Calculated properties

crystal; symmetry; case; theory; result
LiFeS2; P-3m1; +1.8% shear strain between [0001] and [1-100]; LDA; "density of states N(E) averaged over approximately EF ± 0.2 eV 0.888 states/eV per atom; mean carrier speed at the Fermi energy 1.420 10⁵ m/s; electron spin polarization in an energy window around EF -77.84 %; highest spin magnetic moment among all atomic sites 0.853 μB; total energy per atom referenced to zero strain 0.659 meV atom⁻¹; stress in shear 0.872 GPa"
NbRu3Al2; Cmmm; +3.6% uniaxial strain along [001]; PBEsol; "density of states N(E) averaged over approximately EF ± 0.2 eV 0.406 states/eV per atom; total energy per atom referenced to zero strain 15.77 meV atom⁻¹; uniaxial stress (tension positive) 9.731 GPa"
CoRhAl2; P4/mmm; 12 GPa; LDA; "density of states N(E) averaged over approximately EF ± 0.2 eV 0.398 states/eV per atom; highest spin magnetic moment among all atomic sites 0.000 μB"
SiSn; P3m1; -; r2SCAN+rVV10; density of states N(E) averaged over approximately EF ± 0.2 eV 0.138 states/eV per atom
NbW2CN2; P-6m2; -; PBEsol; "density of states N(E) averaged over approximately EF ± 0.2 eV 0.293 states/eV per atom; directionally averaged bare plasma frequency 4.649 eV; ab-plane unscreened plasma frequency 4.730 eV; c-axis Drude plasma frequency 4.482 eV; directionally averaged resistivity–mean free path product 12.28 10⁻¹⁶ Ω m²; ab-plane ρ × λ 12.10 10⁻¹⁶ Ω m²"
Mn3Ir3Sn2; P4mm; -; PBE; "density of states N(E) averaged over approximately EF ± 0.2 eV 0.866 states/eV per atom; electron spin polarization in an energy window around EF -13.24 %; highest spin magnetic moment among all atomic sites 2.757 μB"
Zr3Mo3GaSn; R3; at 6 GPa; PBEsol; density of states N(E) averaged over approximately EF ± 0.2 eV 1.080 states/eV per atom
Rh2AuAg; P2/m; -; AM05; "density of states N(E) averaged over approximately EF ± 0.2 eV 1.371 states/eV per atom; mean carrier speed at the Fermi energy 3.182 10⁵ m/s"
rock-salt HfB; Fm-3m; -; PBE; "density of states N(E) averaged over approximately EF ± 0.2 eV 0.556 states/eV per atom; mean carrier speed at the Fermi energy 6.755 10⁵ m/s"
HfMoSe2Te2; -; free-standing 2D crystal; AM05; "density of states N(E) averaged over approximately EF ± 0.2 eV 0.601 states/eV per atom; highest spin magnetic moment among all atomic sites 0.001 μB"
Pb3C2Ge; Imm2; -; PBEsol; density of states N(E) averaged over approximately EF ± 0.2 eV 0.164 states/eV per atom
ZrTiSi4; Amm2; -; AM05; density of states N(E) averaged over approximately EF ± 0.2 eV 0.232 states/eV per atom